Calculated properties

We ran Boltzmann equation in r2SCAN on Cu₂BeSiS₄ in I4̄2m, #121 and found that its share of the lattice thermal conductivity that is tunnelling between modes at 300 K by the Boltzmann equation in r2SCAN is 1.70 %, its ratio of the best direction's lattice thermal conductivity to the worst's at 300 K by the Boltzmann equation in r2SCAN is 1.12, its lattice thermal conductivity in its worst direction at 300 K by the Boltzmann equation in r2SCAN is 9.34 W/(m K), its mean width of the phonons, as a share of their frequency, at 300 K by the Boltzmann equation in r2SCAN is 2.11 %, its mean lattice thermal conductivity at 300 K by the Boltzmann equation in r2SCAN is 10.06 W/(m K) and its mean lattice thermal conductivity in r2SCAN at 300 K in grains of 20 nm is 2.75 W/(m K). We ran DFT (PBEsol) on SrNiIn₄ in Cmcm, #63 and found that its volume is 22.8 Å³/atom. We ran r2SCAN+U on ZnNiP₄O₁₂ in C2/c, #15 and found that its highest vibration at Γ, without the longitudinal shift is 1339 cm⁻¹, its share of the strongest infrared line in the strength of all is 21 %, its strength of the strongest infrared line is 2706 km/mol per formula unit, its strength per volume of all the infrared lines is 60.71 km/mol per Å³ and its frequency of the strongest infrared line is 997 cm⁻¹. When AlI₂Cl₅ in Pmn2₁, #31 is calculated with r2SCAN+rVV10, the density is 2.77 g/cm³, the energy above competing phases is 121 meV/atom and the cohesive energy is 2.58 eV/atom. When the (101̄) double perovskite Ca₂InTaO₆ surface is calculated with r2SCAN meta-GGA, the surface energy is 1.35 J/m2. When the (01-18) surface of Y4TeS2 in R-3m is calculated with r2SCAN+rVV10, the work function is 2.79 eV. We ran a thermal average over PBEsol's bands (fitted to HSE06's, with spin-orbit coupling) on LiCd₂InSe₄ in Cm, #8 and found that its holes' conductivity mass on HSE06's bands is 0.941 mₑ. When KNb₇O₉ in P4/mmm, #123 is calculated with r2SCAN meta-GGA, the volume is 12.8 Å³/atom. When PdAuSb₂ in P3̄m1, #164 is calculated with r2SCAN meta-GGA, the formation energy is -0.23 eV/atom. We ran Boltzmann equation in r2SCAN on joegoldsteinite (manganese thiochromite) (temperature: 300) and found that its mean width of the phonons, as a share of their frequency, at 300 K by the Boltzmann equation in r2SCAN is 0.57 % and its share of the lattice thermal conductivity that is tunnelling between modes at 300 K by the Boltzmann equation in r2SCAN is 1.64 %. When calcium selenate in I4₁/a, #88 is calculated with G0W0 with spin-orbit coupling, the calculated band gap is 7.04 eV. When the (0001) As₈Te₃ surface in R3̄m, #166 is calculated with r2SCAN+D4, the surface energy is 0.18 J/m2.